GGA-PBEsol gives Ni on In's site in zinc-blende InP (F-43m) (charge -1, 2 unpaired electrons) (remark: its small supercell probably lowers the symmetry; from a small supercell, whose images affect the defect strongly; sensitive to a small gap between the defect's levels) a smallest eigenvalue of the on-site force-constant matrix of Ni of 7.9 eV/Å², a Ni self-force constant in the principal direction of intermediate stiffness of 8.0 eV/Å² and a Ni self-force constant along the stiffest principal axis of 9.5 eV/Å².
PBEsol ΔSCF on r2SCAN+rVV10 geometries gives an O atom (in O4Ru; bonded to Ru, and to 2 Ge of the surface) of reacted RuO4 (inserted into a surface bond) on Cl-terminated Ge(100)-(2×1) (one Cl per dimer atom) (adsorbed at a surface density of 0.78 × 10¹⁴ per cm²) (remark: not checked against measurements; other products may be lower) an O 1s binding energy shift relative to O bonded to Ru in gas-phase RuO4 of -2.31 eV.